First-principles data

the Mn-Fe-Al compound MnFeAl2 (Pmm2) was studied in r2SCAN, where its plasma frequency equals 2.84 eV, its rms Fermi velocity equals 3.01 ×10⁵ m/s, its resistivity times mean free path equals 19.6 ×10⁻¹⁶ Ω m², its lowest plasma frequency equals 2.08 eV, its highest plasma frequency equals 3.75 eV and its resistivity times mean free path along best axis equals 11.4 ×10⁻¹⁶ Ω m².

Within r2SCAN, the Zn-In compound ZnIn (P63/mmc) is found to have a plasma frequency of 8.30 eV, a rms Fermi velocity of 13.6 ×10⁵ m/s, a resistivity times mean free path of 10.0 ×10⁻¹⁶ Ω m², a lowest plasma frequency of 7.80 eV, a highest plasma frequency of 8.54 eV and a resistivity times mean free path along best axis of 9.49 ×10⁻¹⁶ Ω m².